Simulation summary

the reaction Rh(acac)3* → Rh(acac)2* + acac* on Rh(211) precovered with 0.6 CH3 per nm², 1.78 nm² cell, acac: acetylacetonate by harmonic transition-state theory on optB88-vdW//rev-vdW-DF2 (remark: the same calculation in rev-vdW-DF2 missed its lab check on clean surfaces' barriers; DFT didn't follow the whole path; may be too fast, as any rise to the separated fragments isn't counted) => log10 of the forward rate constant in s⁻¹ (200 °C) 3.8, log10 of the forward rate constant in s⁻¹ (300 °C) 5.4, log10 of the forward rate constant in s⁻¹ (400 °C) 6.5
the reaction 2/7 Mo5Si3(s) + Si2H6(g) → 10/7 MoSi2(s) + 3 H2(g) by rev-vdW-DF2 (remark: not checked against measurements) => electronic reaction energy -1.66 eV, reaction free energy with each gas at 1 bar (200 °C) -2.59 eV, reaction free energy with each gas at 1 bar (300 °C) -2.76 eV, reaction free energy with each gas at 1 bar (400 °C) -2.93 eV
monoclinic HfO2 [P21/c, #14], carbon–tin defect pair (C_O–Sn_Hf), at the O site with 3 Hf neighbors (average distance 2.08 Å), spin moment 0 μB in the +2 charge state and 1 μB in the +1 charge state, with the +2 charge state in a metastable structure by r2SCAN + one-dimensional multiphonon theory with HSE06 coupling (remark: a lower electronic state was found; one charge is never the lowest (negative U); the host also self-traps holes; depends on where the coupling is taken; such values missed their lab check badly, and real capture can be far faster) => direct multiphonon capture cross-section at 300 K (hole capture at charge +1) 2.2e-21 cm²
HF-mediated Ge–Si bond scission in the SiGe model cluster GeH2(SiH3)-SiH3 in water, direct reaction in 1 M etchant without forming an adduct, 6 extra explicit solvent waters by PBE0-D3(BJ)/SMD//B3LYP-D4 (remark: this method missed its lab check; the change with temperature is unreliable; ωB97M-V's barriers for Ge and SiGe are far above those from measured etch rates) => log10 of the Eyring rate per bond in s⁻¹ (80 °C, 1 mol/L of etchant) -13.8
aqueous cleavage of the In-O bond of In(OH)2(H2O)-OZn(OH)(H2O)2 (a cluster model of an oxide of In, Ga, Zn or Sn, such as IGZO or ITO) by oxalic acid, 3 additional explicit waters, etchant concentration 1 mol/L, via initial coordination of the entering group to the metal by ωB97M-V/C-PCM//B3LYP-D4 (remark: this method missed its lab check; includes the metal's uptake of water; the metal may hold too few waters; forms with a further bridge, which can be much lower, were left out) => Gibbs energy of the first transition state relative to the separated reactants (In-O forms, 25 °C) -75.7 kJ/mol, Gibbs energy of the first intermediate relative to the separated reactants (with the bond whole and a new group other than water on the metal, 25 °C) -105.8 kJ/mol, Gibbs energy of the second transition state relative to the separated reactants (In-O forms, 25 °C) -100.4 kJ/mol, Gibbs energy of the second intermediate relative to the separated reactants (with the bond whole and a new group other than water on the metal, 25 °C) -135.6 kJ/mol, Gibbs energy of the third transition state relative to the separated reactants (In-O breaks and H transfer, 25 °C) -82.3 kJ/mol
orthorhombic antipolar Hf0.5Zr0.5O2 (space group No. 61, Pbca) containing lanthanum on 12.5% of its cation sites and charge-balancing oxygen vacancies on 3.12% of its O sites, epitaxially strained to the (001) plane of the polar phase at -2% biaxial strain, in its own lowest-energy orientation, single Hf14Zr14La4O62 SQS by LDA (remark: not checked against measurements) => energy relative to the monoclinic film -50.1 meV per formula unit
rock-salt ZrN [Fm-3m], Sn migration by the vacancy mechanism, path: the lowest for long-range travel, on Zr's site, paired with a vacancy of Zr by r²SCAN (remark: not checked against measurements) => migration barrier 3.82 eV
the reaction MoO2I2* → MoO2I* + I* on Mo(321) precovered with 10.8 H per nm², 1.11 nm² cell by rev-vdW-DF2 (remark: this method missed its lab check on clean surfaces' barriers; the layer rearranges into a higher form than its reference, and a lower one may exist) => energy of the transition state relative to the gas-phase reactant -5.15 eV, energy of the transition state less that on the clean surface, both relative to the gas 1.72 eV
zinc blende GaN with Mg on 12.5% of the cation sites and W on 4.17% of the cation sites, stress-free, one quasi-random Ga40Mg6W2N48 cell by r2SCAN+rVV10 (remark: not checked against measurements) => lattice constant a 4.531 Å
vanadium interstitial in amorphous Ni50Ta50, inserted into the largest voids, then relaxed, average over sites by RPBE on r2SCAN geometries (remark: the same calculation in r2SCAN missed its lab check; a learned potential made the glass; single hops understate the barrier to diffusion) => barrier of the easiest single hop 1.13 eV
tetragonal O4SnZn2 [P4122, #91], silver at an interstitial site by HSE (remark: a lower state may be missing; this method missed its lab check) => lowest stable charge 0.00 e
4H-CSi [P63mc, #186], titanium–vacancy defect pair (Ti_Si–V_Si), hk configuration on Si sites, total magnetic moment 3 μ_B for q = -1 and 2 μ_B for q = -2 by DD-r2SCAN (remark: the same atoms are lower as another defect; the spin is unsure; such values missed their lab check) => relaxation energy (charge -1, from the geometry of charge -2) 0.37 eV, Huang Rhys factor (charge -1, from the geometry of charge -2) 6.5, effective phonon energy (charge -1, along the -1/-2 configuration coordinate) 49 meV, relaxation energy (charge -2, from the geometry of charge -1) 0.32 eV, Huang Rhys factor (charge -2, from the geometry of charge -1) 5.6, effective phonon energy (charge -2, along the -1/-2 configuration coordinate) 47 meV